First-principles data

With DFT-HSE06, we obtain for the Tutton salt Rb2Ni(SeO4)2·6H2O(10-2) surface (top layer half a layer of H, then half a layer of H and H, from the bulk band edges) an electron affinity of 1.70 eV.
Calculations on the B-niobium pentoxide(111) surface [C2/c] (top layer O, then O and O, from the bulk band edges) with DFT-HSE06 yield an electron affinity of 4.22 eV. Experiment gives Nb2O5 (phase not stated) an electron affinity of 4.33 eV.
Calculations on the PbCl2-type europium(II) chloride(011) surface (top layer Cl, then Cl and Eu, from the bulk band edges) with r2SCAN+rVV10 yield an electron affinity of 2.57 eV.
Calculations on the (100) surface of DyFeO3 [Pnma] (ending in 2 O over Dy, from the bulk band edges) with r2SCAN+U (remark: 4f levels left out) yield an electron affinity of 3.58 eV.
With DFT-HSE06, we obtain for the (102) surface of HgZnTe2 [I-42d] (ending in Te over Hg2Zn2Te2, from the bulk band edges) an electron affinity of 4.39 eV.
Calculations on the CoLaSeO6(10-10) surface [P312] (top layer Co, then 2 O, from the bulk band edges) with r2SCAN+U yield an electron affinity of 3.83 eV.
With DFT-HSE06, we obtain for the MoCr3La2Sr2O12(001) surface [C2/m] (top layer half a layer of Cr, then O, from the bulk band edges) an electron affinity of 1.97 eV.
Calculations on a (20-1) slab of Pd2P2O7 (palladium pyrophosphate) [C2/c] (top layer O, then O, half a layer of Pd, P and O, from the bulk band edges) with DFT-r2SCAN yield an electron affinity of 5.92 eV.
Calculations on the post-perovskite magnesium metagermanate(011) surface [Cmcm] (top layer O, then O and O, from the bulk band edges) with DFT-HSE06 yield an electron affinity of 4.75 eV.
Calculations on the HgCu2O4(105) surface [I41/amd] (top layer Cu (out of 3 Cu), then 2 O (out of HgO3) and Cu, from the bulk band edges) with DFT-HSE06 yield an electron affinity of 5.89 eV.
With DFT-HSE06, we obtain for the AlInMgF6(2-1-14) surface [P312] (top layer AlInMgF6, then AlInMgF6, from the bulk band edges) an electron affinity of 2.19 eV.
With DFT-HSE06, we obtain for the CuCa5O6(111) surface [C2/m] (top layer Ca2O2, then CaCuO2, from the bulk band edges) an electron affinity of 1.47 eV.